Calculated properties

In the lab, La2NiO4 (Fmmm) shows a density of 7.02 g/cm³ (powder, 298 K, from literature cell parameters, X-ray density). Calculations on low-temperature tetragonal La2NiO4 with r2SCAN+U yield a modulus of elasticity in shear of 54.7 GPa, a tensile modulus of 145 GPa, a Poisson's coefficient ν of 0.32, a crystal density of 6.95 g cm⁻³, a bulk modulus −V(∂P/∂V) of 134 GPa and a universal elastic anisotropy index of 2.4. With HSE, we obtain for MgCoSn2V3(PO4)6 (space group P1) a calculated band gap of 1.84 eV. With r²SCAN, we obtain for CuTa4Te4Se4 (space group F-43m) an optical reflectivity R at 450 nm of 32 %, an optical reflectivity R at 550 nm of 27 %, an optical reflectivity R at 633 nm of 30 % and an optical reflectivity R at 650 nm of 31 %. Calculations on CsAsS2 (space group C2/c) with r2SCAN+rVV10 yield a hole mass 2° off the c-axis of 1.8 m₀, an effective hole mass along a direction tilted 2° from the normal to the b–c plane of 11 m₀ and a m*h,b of 29 m₀. With r²SCAN, we obtain for the Mössbauer hyperfine parameters of 121Sb in La2MnIr3Sb4 (space group P-4m2) an average isomer shift relative to InSb of 2.17 mm/s. With r2SCAN+SOC, we obtain for V2CrPd6 (space group Fmmm) a MAE per unit volume of 1.16 MJ/m³ and a magnetic anisotropy energy (MAE) of 0.32 meV per magnetic atom. With r²SCAN, we obtain for C7H12AlBCl6N2 (space group P21) a r2SCAN gap without SOC of 3.21 eV. With r2SCAN+U, we obtain for Rb2UBr4Cl2 (space group C2/m) a m*h,b of 3.5 m₀, a hole mass along the a-axis of 6.8 m₀ and an effective hole mass along the ab-plane normal of 13 m₀. With r2SCAN shifted to the HSE06 gap, we obtain for NaTl2TmF6 (space group C2/m) (remark: 4f levels left out) an absorption threshold for vertical transitions at α = 1 μm⁻¹ of 5.57 eV, a calculated absorption edge offset above Eg of 0.01 eV, an absorption threshold for vertical transitions at α = 10 μm⁻¹ of 5.80 eV, a 589 nm absorption coefficient due to k-conserving transitions of 0.00 per μm and a photovoltaic efficiency limit of a 0.5 μm film from direct optical transitions of 0.0 %. With r²SCAN, we obtain for RaCrS3 (space group P63/mmc) an atomic volume of 23.1 A^3/atom. With r²SCAN, we obtain for MnCoRuGa (space group F-43m) a volume dependence of the magnetic moment, ∂ln m/∂ln V of 1.08 and a bulk modulus −V(∂P/∂V) of 183 GPa. With HSE, we obtain for Rb3Ag(PO4)2 (space group P-1) a calculated minimum direct band gap of 2.26 eV and a calculated E_gap with SO coupling of 2.16 eV.